Computed values

Ca2Ni2Ge3 [Cmcm] by r2SCAN -> mean imaginary dielectric constant ε₂ due to interband transitions at wavelengths of 800 to 2500 nm 25
MgPd₃Au₄ [C222] by r2SCAN -> mean imaginary dielectric constant ε₂ due to interband transitions at wavelengths of 800 to 2500 nm 30